Simulation summary

the gas-phase silylation ScBr3 + SiHCl3 → Sc(SiCl3)Br2 + HBr; collision-limit rate theory on PW6B95-D3(BJ)//ωB97X-D3(BJ) (remark: not checked against measurements; no saddle was found, and the real rate may be far lower; an atom bridges the metal and another atom in the product); common logarithm of an upper bound on the second-order rate coefficient in cm³ molecule⁻¹ s⁻¹ at 100 °C in the infinite-pressure limit: -29.7; common logarithm of an upper bound on the second-order rate coefficient in cm³ molecule⁻¹ s⁻¹ at 200 °C in the infinite-pressure limit: -25.5; common logarithm of an upper bound on the second-order rate coefficient in cm³ molecule⁻¹ s⁻¹ at 300 °C in the infinite-pressure limit: -22.8; common logarithm of an upper bound on the second-order rate coefficient in cm³ molecule⁻¹ s⁻¹ at 400 °C in the infinite-pressure limit: -20.9
H$_2$O$_2$-mediated scission of Ge-O in Ge(OH)$_3$-OH, in water, with H$_2$O$_2$ keeping its O-O bond, 3 further explicit waters, etchant at 1 mol/L, associative path; r2SCAN-D4/SMD//B3LYP-D4 (remark: this method missed its lab check); ΔG$_{RC}$ relative to isolated reactants (T = 25 °C): 13.2 kJ/mol; Gibbs energy ΔG at 25 °C of the third intermediate (an adduct) referenced to infinitely separated reactants: 28.2 kJ/mol
As replacing Ga near the interface between a HfO$_2$ overlayer and GaAs(110), 1.1 Å into the GaAs from interface 2, the lower (110) face of GaAs against HfO2, at a site bonded to 3 As + 1 O; HSE06 (remark: one site in one model; one charge is only metastable; includes a wider rearrangement of the stack; the defect moves or rebonds away from this site; not converged with the cell's size; this method missed its lab check; includes rebonding); Franck–Condon (vertical) charge transition level, -2 → -3, above the GaAs valence band edge: 1.98 eV; E$_{rel}$ (q: -2 → -3, after the vertical transition): 0.52 eV; Franck–Condon (vertical) charge transition level, -3 → -2, above the GaAs valence band edge: 0.74 eV; E$_{rel}$ (q: -3 → -2, after the vertical transition): 0.73 eV; mass-weighted atomic displacement on charge capture or emission, ΔQ (-2/-3): 8.3 amu^½ Å
monoclinic HfO2 (P21/c), Sr on Hf's site next to Ti on Hf's site, charge -2, atom: Ti with 6 O at 1.77 to 2.19 Å, part of the defect; r²SCAN; ground-state Bader charge of Ti: 2.30 e
wurtzite CdSe, Ba$_{\mathrm{Cd}}$ defect, in the growth that favours it most, with chemical potentials relative to the elements of -3.41 eV for Ba and 0 eV for Cd; r2SCAN+rVV10 with HSE06 band edges (remark: not converged with the cell's size; not checked against measurements); defect formation energy ΔH$_D$,q (q = 0, E$_F$ = E$_V$): 1.30 eV
gaseous SiClBrI2, name: bromochlorodiiodosilane; binary-encounter-Bethe (BEB) theory on G0W0 levels//ωB97X-D3(BJ) (remark: not checked against measurements); total electron ionization cross section at 10 eV: 0.0126 Å²; total electron ionization cross section at 12 eV: 1.42 Å²; total electron ionization cross section at 15 eV: 5.07 Å²; total electron ionization cross section at 20 eV: 10.6 Å²; total electron ionization cross section at 30 eV: 17.1 Å²; total electron ionization cross section at 50 eV: 21.0 Å²
transition state of the gas-phase oxidative addition Ru(chd)(CO)2 + H2S → RuH(chd)(SH)(CO)2, singlet path; chd: 1,3-cyclohexadiene; ωB97X-D3(BJ); d(S–H) of the breaking bond: 1.81 Å; Mayer bond order for the S-H bond being cleaved: 0.32; r(Ru–S) for the bond being formed: 2.45 Å; Mayer bond order of the forming Ru-S bond: 0.74; r(Ru–H) for the bond being formed: 1.62 Å; Mayer bond order of the forming Ru-H bond: 0.57
bare Mo(110) slab, C atom (in CH3; bonded to 3 H, and to 3 Mo of the surface) of reacted ZnMe2 (split into CH3Zn (on Mo) and CH3 (on Mo)), coverage 0.89 per nm²; r2SCAN ΔSCF on r2SCAN+rVV10 geometries (remark: its lab check passed, but had no case like this; other products may be lower); C 1s core-level binding energy (CLBE, Fermi-level reference, aligned to one measured peak): 284.18 eV
VN (P-6m2), interstitial Si; r²SCAN (remark: not checked against measurements); E$_{sol}$(Si) vs. bulk Si: 8.16 eV
F-covered AlN(0001) (3 F per 4 topmost Al), Si atom (bonded to 2 H and 2 Cl) of intact adsorbed SiH2Cl2, coverage 1.00 per nm²; HSE06 ΔSCF on r2SCAN+rVV10 geometries (remark: not checked against measurements; the slab has an unscreened polarization field; at best metastable, as a reacted form is lower; a bond of the surface opens); Si 2p3/2 binding energy shift with respect to Si bound to 2 H and 2 Cl atoms in gaseous SiH$_2$Cl$_2$: 0.14 eV
bare Pt(111) slab, surface Pt atom (bonded to H and 9 Pt, and to Ge of the adsorbate; 0.1 Å above the adsorbate-free surface's top heavy atom; one of 3 alike) beside reacted GeH4 (split into GeH (on Pt) and 3 × H (on Pt)), coverage 0.94 per nm²; r2SCAN ΔSCF on r2SCAN+rVV10 geometries (remark: its lab check passed, but had no case like this; other products may be lower); Pt 4f7/2 core-level binding energy (CLBE, Fermi-level reference, aligned to one measured peak): 71.57 eV; Pt 4f7/2 BE shift from the substrate signal: 0.51 eV; ΔBE_initial(Pt 4f7/2) vs. substrate peak: 0.08 eV; final-state term of ΔE$_B$(Pt 4f7/2) relative to the substrate peak: 0.43 eV
a-InGaZnO$_4$ (6.9 OH/nm²), band of the bend of OH bonded to Al and In (the higher in wavenumber of 2 such; one mode per cell) at the reacting site before the step O-H* + O-AlCl2* → (O)2AlCl* + HCl (earlier: AlCl3 monomer binds at O-H and loses Cl as HCl), 1.2 nm² cell; r2SCAN+rVV10 (remark: such values missed their lab check in r2SCAN+rVV10; one small patch, and a learned potential made the glass; other bonds also changed, which the equation doesn't show); harmonic frequency: 1212 cm^-1; harmonic frequency with H replaced by D: 879 cm^-1
amorphous Si$_{28}$B$_{24}$N$_{54}$C$_8$H$_{10}$ cell representing SiBCN with 8 at.% H, reaction B-N + CH3OH → B-OCH3 + H-N of one molecule with one B-N bond, at one 1.51 Å bond picked as typical, with the attacked B bonded to 2 N and 1 C, and the leaving N to 1 B and 2 Si at angles of 124° and 140° to the bond, at the transition state; r2SCAN+rVV10 (remark: the glass is a bond-switching model; the attacked bond doesn't fully break); Bader charge on B at the site of attack: 2.20 e; QTAIM charge of the leaving N atom: -2.13 e; Bader charge of the oxygen from the molecule: -1.31 e; net Bader charge on the transferring H: 0.60 e
hydroxylated monoclinic ZrO2(-111), with 4.5 bridging OH per nm², surface O atom (bonded to 2 Zr; 0.4 Å below the adsorbate-free surface's top heavy atom) beside the adsorbed product of the step O-H* + (O)2Zr(C5H5)(NMe2)* → (O)3Zr(C5H5)* + HNMe2 (earlier: ZrCp(NMe2)3 binds at O-H and loses NMe2 as HNMe2, then the grafted group loses NMe2 as HNMe2 to another O-H), coverage 0.75 per nm²; r2SCAN+rVV10 (remark: the product may have lower forms); length of the shortest oxygen–zirconium bond: 1.98 Å; distance from O to its farthest bonded Zr neighbor: 1.99 Å
the aqueous oxidation of the Si-Ge bond of SiH(GeH3)2-GeH3 (a cluster model of SiGe) by ClO⁻, 3 further explicit waters, etchant at 1 mol/L, multistep oxidation; PBE0-D3(BJ)/SMD//B3LYP-D4 (remark: this method missed its lab check); ΔG$_{RC}$ relative to isolated reactants (T = 25 °C): 28.7 kJ/mol; Gibbs free energy change at 25 °C from the separated reactants to transition state 1 (Si-O bond-forming step): 51.1 kJ/mol; ΔG(separated reactants → intermediate adduct) at 25 °C: 47.6 kJ/mol; free-energy barrier height of TS2 vs. free reactants (Ge–O made, Si–Ge and O–Cl broken), 25 °C: 58.1 kJ/mol; G$_{rel}$ of the product complex (25 °C, reference: infinitely separated reactants): -345.5 kJ/mol
clean (110) facet of rutile-structured GeO$_2$, reaction Ge(HCOO)2* + HCOOH(g) → Ge(HCOO)3* + H* (on O) at a top Ge atom (originally bonded to 5 O), 1.43 nm² cell; ωB97M-V//r2SCAN+rVV10 (remark: not checked against measurements; a state may be metastable; sensitive to the slab's thickness); ΔE of ligand uptake: -0.99 eV